First-principles data

An In atom occupying an Al lattice site (InAl) (site 2 of 4) in Al4Cu5Ni in P3m1 (25% In) was studied in vdW-DF-C09 (remark: doubtful), where its net μ_spin per cell equals 0.195 μ_B and its largest atomic spin magnetic moment equals 0.191 μ_B.
Within r2SCAN meta-GGA, the (110) surface of V4W3Cr in P4/mmm (6.4 Å film) is found to have an electronic DOS in a window of about ±0.2 eV centered on the Fermi energy of 1.057 states/eV per atom.
A neutral vacant Bi site (VBi) (site 4 of 4) in GeBi4S7 in Cm (36-atom cell, from the pure elements) was studied in rVV10, where its energy of formation equals 2.1 eV.
Within HSE06 hybrid DFT, a neutral S interstitial in Cd2Zn2S3Se in Fmm2 (32-atom cell) is found to have a displacement d_max of the most displaced host atom of 1.099 Å.
A film, in (110) orientation, of AgAu8Pd2 (about 8 Å thick (on the ordered crystal's own axes), with Ni for the outermost Au) was studied in vdW-DF-cx, where its workfunction equals 4.8 eV.
A neutral vacant Cu site (VCu) in GaCuZr in F-43m (48-atom cell, from the pure elements) was studied in GGA-PBEsol, where its energy of formation equals 1.3 eV.
Within TASK, CuAsSe2 in Pnma is found to have an effective mass of electrons of 0.35 m_0.
Within r2SCAN+D3(BJ)-ATM, Cd substituting for Zr in ZrGeO4 in I41/a (1 in 4) is found to have a theoretical maximum bandgap in the neighbourhood of the Fermi energy of 4.169 eV and a theoretical gap between the highest occupied and lowest unoccupied levels of 0.000 eV.
Within HSE06 hybrid DFT, the (110) InIr2Ti surface in P4/mmm (6.3 Å film) is found to have a workfunction of 4.5 eV.
Within GGA-PBEsol, In5Ni6Mg in C2/m is found to have a volume of 15 Å^3/atom.
V5S4 in I4/m was studied in MS1, where its electronic DOS in a window of about ±0.4 eV centered on the Fermi energy equals 0.534 states/eV per atom.
Within r2SCAN+rVV10, the (111) surface of Ni6BSn2 in Fm-3m (17.4 Å film) is found to have an electronic DOS in a window of about ±0.2 eV centered on the Fermi energy of 0.641 states/eV per atom.